Q: What does MACE-MPA-0 (machine-learned potential) give for Zr2V2Cu3AgGa8 [Fmm2]?
A: The formation energy is -0.20 eV/atom.

Q: What does DFT (PBEsol) give for triclinic Co5RhNi5 [P1]?
A: The formation energy is 0.01 eV/atom.

Q: What does DFT (PBEsol) give for orthorhombic CsTlTcFCl5 [Imm2]?
A: The formation energy is -1.27 eV/atom.

Q: What does GAM give for BaYIn2 [P4/mmm] (remark: doubtful: it includes the strain energy of another functional's geometry)?
A: The formation energy is -0.28 eV/atom.

Q: What does PET-MAD-S 1.6 (machine-learned potential) give for rhombohedral In3Al2N4As [R3m]?
A: The formation energy is -0.41 eV/atom.

Task: estimate the DFT (PBEsol) result for CoNiInSb [P21].
Answer: formation energy 0.03 eV/atom

Q: What does DFT (PBEsol) give for Hf3Ge2 [P4/mbm]?
A: The formation energy is -0.77 eV/atom.

Task: estimate the r2SCAN meta-GGA result for monoclinic Co2NiIr2Al5 [Cm].
Answer: formation energy -0.77 eV/atom

Q: What does HSE06 hybrid DFT give for rhombohedral LuTlPo2 [R-3m]?
A: The formation energy is -0.95 eV/atom.

Task: estimate the DFT-LDA result for CaAgSb [Pnma] (remark: doubtful: it includes the strain energy of another functional's geometry).
Answer: formation energy -0.75 eV/atom

Task: estimate the DFT (PBEsol) result for LuNbO4 [I41/amd] (remark: doubtful: two programs disagree under PBEsol).
Answer: formation energy -3.12 eV/atom

Task: estimate the r2SCAN meta-GGA result for orthorhombic Ni2VP3 [Pmc21].
Answer: formation energy -0.59 eV/atom

Q: What does PET-MAD-S 1.6 (machine-learned potential) give for Sc4HfTi3Ir6 [Cm]?
A: The formation energy is -0.98 eV/atom.

Q: What does r2SCAN+D3(BJ)+SOC give for rhombohedral SrMg2Zn2In2 [R-3m] (remark: doubtful: it includes the strain energy of another functional's geometry)?
A: The formation energy is -0.27 eV/atom.

Q: What does PET-MAD-S 1.6+D3(BJ) (machine-learned potential) give for CdZnGe2As4 [I-4]?
A: The formation energy is -0.17 eV/atom.

Task: estimate the r2SCAN+D3(BJ) result for rhombohedral Sn3PtS8 [R-3m].
Answer: formation energy -0.57 eV/atom